- HfNiAu (space group I4mm): PBEsol with spin–orbit coupling (1/ρ)(dρ/dT) at 300 K 0.35 % per K, electrical resistivity at 77 K 2.6 μΩ-cm, 300 K resistivity of a 8 nm line along the most conductive of the three axes 25 μΩ-cm, current-weighted electron mean free path at 300 K 11 nm, τ_Drude (300 K) 18 fs, κe (Wiedemann–Franz, 300 K) 51 W/m·K
- Ca4MgAl2Si3O14 (space group P1), holes: r2SCAN with spin–orbit coupling (remark: The holes are so heavy that they may hop rather than move in bands, which the calculation assumes) maximum power factor per unit relaxation time (PF/τ) at 300 K 7.8 ×10¹⁰ W/(m K² s), maximum power factor per unit relaxation time (PF/τ) at 600 K 8.7 ×10¹⁰ W/(m K² s), maximum power factor per unit relaxation time (PF/τ) at 900 K 8.9 ×10¹⁰ W/(m K² s)
- Y2O(CN2)2 (space group C2/c, No. 15), absolute temperature 600 K: DFT-r2SCAN ω at 50% κph accumulation (100 nm grains) 79 cm-1, ω at 90% κph accumulation (100 nm grains) 237 cm-1
- CoMn2S4 (space group C2/m, No. 12), absolute temperature 300 K: DFT-r2SCAN (remark: metallic, and in good metals electrons carry most of the heat; the lattice part leaves out scattering by electrons, so may be too high) κph ∥ a 1.3 W/m·K, κL along b 1.8 W/m·K, c-axis lattice thermal conductivity 1.4 W/m·K
- Ba2CrN3 (space group P-1, No. 2), absolute temperature 600 K: DFT-r2SCAN median phonon mean free path for heat conduction 19 nm, κ-weighted median phonon speed 2.5 km/s, median τph (heat carriers) 6.4 ps
- BaAs2 (space group Pc, No. 7): r2SCAN+rVV10 and r2SCAN elastic tensor component C44 22.2 GPa, elastic tensor component C55 24.5 GPa, elastic tensor component C66 17.7 GPa, elastic tensor component C15 -5.1 GPa, elastic tensor component C25 1.6 GPa, elastic tensor component C35 -1.5 GPa
- magnesium chromate (space group Cmcm, No. 63), hole transport: r2SCAN with spin–orbit coupling Seebeck coefficient at 900 K and a carrier concentration of 1e+18 cm⁻³ 803 uV/K, Seebeck coefficient at 900 K and a carrier concentration of 1e+19 cm⁻³ 604 uV/K, Seebeck coefficient at 900 K and a carrier concentration of 1e+20 cm⁻³ 407 uV/K, Seebeck coefficient at 900 K and a carrier concentration of 1e+21 cm⁻³ 218 uV/K
- CdZnSn2As4 (space group I-4), at 300 K: r2SCAN+rVV10 κph 10 W/m·K, lattice thermal conductivity without isotope scattering 10 W/m·K, lattice thermal conductivity at a crystallite size of 100 nm 3.8 W/m·K, lattice thermal diffusivity 6.8 mm²/s, isochoric heat capacity Cv 1.49 MJ/(m³ K), anharmonic linewidth/frequency (heat-capacity-weighted, %) 1.3
- AgTi2(PO4)3 (space group R-3c), holes: HSE06 with spin–orbit coupling maximum power factor per unit relaxation time (PF/τ) at 300 K 11 ×10¹⁰ W/(m K² s), maximum power factor per unit relaxation time (PF/τ) at 600 K 17 ×10¹⁰ W/(m K² s), maximum power factor per unit relaxation time (PF/τ) at 900 K 16 ×10¹⁰ W/(m K² s)
- MgSnAsP (space group Cc, No. 9): HSE06 with spin–orbit coupling Seebeck coefficient at zero doping and 900 K with 1/τ(E) ∝ DOS(E) -932 uV/K
- Rh3InSnSe2 (space group R-3m, No. 166), conduction electrons: r2SCAN with spin–orbit coupling (remark: The undoped crystal's own electrons and holes change the coefficient by 10 μV/K or more up to 10²¹ per cm³ at 300 K, up to 10²¹ at 600 K and up to 10²¹ at 900 K, and the second set's often at heavier doping and lower temperature too. Those values hang on the overlap, and on giving electrons and holes the same relaxation time. r2SCAN can close a real gap. HSE06 gives these bands no gap) Seebeck coefficient at 600 K and a carrier concentration of 1e+18 cm⁻³ -17 uV/K, Seebeck coefficient at 600 K and a carrier concentration of 1e+19 cm⁻³ -17 uV/K, Seebeck coefficient at 600 K and a carrier concentration of 1e+20 cm⁻³ -20 uV/K, Seebeck coefficient at 600 K and a carrier concentration of 1e+21 cm⁻³ -39 uV/K
- silver thioarsenate (space group Pmn2_1, No. 31), conduction electrons: r2SCAN with spin–orbit coupling (remark: The undoped crystal's own electrons and holes change the coefficient by 10 μV/K or more up to 10¹⁸ per cm³ at 900 K, and the second set's often at heavier doping and lower temperature too. Those values hang on the gap, and on giving electrons and holes the same relaxation time. r2SCAN usually makes a gap too narrow. HSE06 gives these bands a gap of 1.56 eV) (PF/τ)_max (600 K, abs(S) ≥ 100 μV/K) 4.3 ×10¹⁰ W/(m K² s), (PF/τ)_max (900 K, abs(S) ≥ 100 μV/K) 7.9 ×10¹⁰ W/(m K² s)
- KYSiS4 (space group P2_1, No. 4), absolute temperature 300 K: DFT-r2SCAN ω at 50% κph accumulation (100 nm grains) 46 cm-1, ω at 90% κph accumulation (100 nm grains) 182 cm-1
- CoSbAsO6 (space group P-31c, No. 163): r2SCAN+U maximum phonon wavenumber 731 cm-1, mean phonon frequency 416 cm-1, ΘD from the first moment of the phonon DOS 798 K, widest gap in the phonon density of states 19 cm-1, E_ZPE 77.4 meV/atom, isochoric specific heat capacity (298 K) 0.451 J/(g K)
- Ba2MnNbO6 (space group I4/mmm), at 300 K: r2SCAN+U intragranular κ_lat along the a axis (grain size 100 nm) 5.2 W/m·K, single-grain lattice thermal conductivity κl (b axis, 100 nm grain) 5.2 W/m·K, grain-interior phonon thermal conductivity parallel to c at 100 nm grain size 3.7 W/m·K
- Y3RuO7 (space group C222_1, No. 20), XPS Y 3d signal, reference: yttrium, in space group 194: DFT-r2SCAN electron binding energy with the valence band edge Ev taken as zero 155.12 eV, binding energy shift ΔEB -0.68 eV, core-level shift excluding final-state screening -2.80 eV, final-state contribution to the CLS 2.12 eV